When cubic ordered Mg₀.₂₅Zn₀.₇₅Se (Pm3̄m, no. 221) is calculated with MS2 (remark: doubtful), the density of states within about 0.2 eV of the Fermi level is 0.179 states/eV per atom. We ran PBE on CoSb2 (Pnnm) (+2% uniaxial strain along [010]) and found that its density of states within about 0.2 eV of the Fermi level is 0.316 states/eV per atom. When rhombohedral PtPbSTe (R3m, no. 160) is calculated with PBEsol, the density of states within about 0.2 eV of the Fermi level is 0.401 states/eV per atom and the mean Fermi velocity is 6.955 10⁵ m/s. We ran PBE on trigonal TiMoN₂ (P3̄m1, no. 164) (under biaxial strain of +0.5% in the (0001) plane) (remark: doubtful) and found that its density of states within about 0.2 eV of the Fermi level is 0.302 states/eV per atom. When orthorhombic Cu₆AlGe (Pmm2, no. 25) (under biaxial strain of +1% in the (100) plane) is calculated with r2SCAN, the density of states within about 0.2 eV of the Fermi level is 0.274 states/eV per atom, the energy relative to the unstrained cell is 1.946 meV/atom and the mean in-plane stress, positive in tension is 2.490 GPa. We ran r2SCAN+rVV10 on tetragonal BaAl₂PbO₆ (P4/mmm, no. 123) and found that its density of states within about 0.2 eV of the Fermi level is 0.455 states/eV per atom. When hcp Sc (P6₃/mmc, no. 194) is calculated with WC, the density of states within about 0.2 eV of the Fermi level is 1.948 states/eV per atom and the mean Fermi velocity is 2.350 10⁵ m/s. We ran PBEsol on L12 Ag₃Au (Pm3̄m, no. 221) (with the lattice vectors of Ag₃In) and found that its density of states within about 0.2 eV of the Fermi level is 0.275 states/eV per atom, its shear modulus (Hill average) is 25.99 GPa, its Young's modulus (Hill average) is 71.18 GPa, its elastic constant C11 is 111.2 GPa, its elastic constant C12 is 80.57 GPa and its elastic constant C44 is 37.00 GPa. When CaF2-type NiSi₂ is calculated with r2SCAN, the density of states within about 0.2 eV of the Fermi level is 0.272 states/eV per atom and the mean Fermi velocity is 6.682 10⁵ m/s. We ran AM05 on trigonal W₂MoCrN₄ (P3̄m1, no. 164) (-3% strain along [0001], no Poisson relaxation) (remark: doubtful: the average over energy may be far from the value at the Fermi level itself, and can even change the other way) and found that its density of states within about 0.2 eV of the Fermi level is 0.447 states/eV per atom. When an ultrathin sheet of TaWSe₄ (εxx = +4.8%, other strain components zero, x ∥ shortest lattice vector) is calculated with PBE, the density of states within about 0.2 eV of the Fermi level is 0.474 states/eV per atom, the energy relative to the unstrained cell is 22.51 meV/atom and the uniaxial stress, positive in tension is 4.348 N/m. We ran LAK on orthorhombic Fe₂CoPtNi₄ (Pmmm, no. 47) (strained +0.75% in shear between [100] and [010]) and found that its density of states within about 0.2 eV of the Fermi level is 0.325 states/eV per atom, its spin polarisation near the Fermi level is -24.90 % and its largest spin moment on one atom is 3.212 μB. We ran PBEsol on tetragonal ordered Ta₀.₅Nb₀.₅Ru (P4/mmm, no. 123) and found that its density of states within about 0.2 eV of the Fermi level is 0.877 states/eV per atom, its mean Fermi velocity is 3.953 10⁵ m/s, its shear modulus (Hill average) is 87.31 GPa, its Young's modulus (Hill average) is 235.0 GPa, its elastic constant C11 is 417.6 GPa and its elastic constant C12 is 152.6 GPa. We ran PBE on cubic Co₃Mn (Pm3̄m, no. 221) (remark: doubtful) and found that its density of states within about 0.2 eV of the Fermi level is 2.049 states/eV per atom and its mean Fermi velocity is 2.074 10⁵ m/s. We ran PBE on monoclinic ordered Hf₀.₂₅Ti₀.₇₅Si₀.₇₅Ge₀.₂₅ (Pm, no. 6) and found that its density of states within about 0.2 eV of the Fermi level is 0.307 states/eV per atom. We ran rev-vdW-DF2 on trigonal CdGe₂SiTe₅ (P3m1, no. 156) (under biaxial strain of -2.4% in the (0001) plane) and found that its density of states within about 0.2 eV of the Fermi level is 0.543 states/eV per atom and its mean in-plane stress, positive in tension is -1.136 GPa. We ran PBEsol on hexagonal Ti₂SiPb (P6̄m2, no. 187) (under biaxial strain of -1.5% in the (0001) plane) and found that its density of states within about 0.2 eV of the Fermi level is 0.794 states/eV per atom, its energy relative to the unstrained cell is 3.722 meV/atom and its mean in-plane stress, positive in tension is -1.536 GPa. We ran PBEsol on tetragonal NiAl₂ (I4/mmm, no. 139) (under biaxial strain of -1% in the (001) plane) and found that its density of states within about 0.2 eV of the Fermi level is 0.268 states/eV per atom, its mean Fermi velocity is 7.839 10⁵ m/s, its energy relative to the unstrained cell is 0.789 meV/atom and its mean in-plane stress, positive in tension is -0.778 GPa. We ran LDA on cubic Hf₄CN₃ (Pm3̄m, no. 221) (under biaxial strain of +0.5% in the (001) plane) and found that its density of states within about 0.2 eV of the Fermi level is 0.274 states/eV per atom. When Li2AuAs (Fm-3m) is calculated with PW91, the density of states within about 0.2 eV of the Fermi level is 0.323 states/eV per atom and the mean Fermi velocity is 8.481 10⁵ m/s. We ran PBEsol on trigonal PbSiGe₂ (P3m1, no. 156) and found that its density of states within about 0.2 eV of the Fermi level is 0.202 states/eV per atom. When hexagonal WNbS₄ (P6̄m2, no. 187) (under biaxial strain of -0.5% in the (0001) plane) is calculated with PBE, the density of states within about 0.2 eV of the Fermi level is 0.409 states/eV per atom. We ran PBE on rhombohedral TiSi (R3̄m, no. 166) (with the lattice vectors of TiAl) and found that its density of states within about 0.2 eV of the Fermi level is 0.892 states/eV per atom and its mean Fermi velocity is 3.878 10⁵ m/s. We ran r2SCAN+rVV10 on rhombohedral ordered Si₀.₆Ge₀.₄ (R3̄m, no. 166) and found that its density of states within about 0.2 eV of the Fermi level is 0.405 states/eV per atom.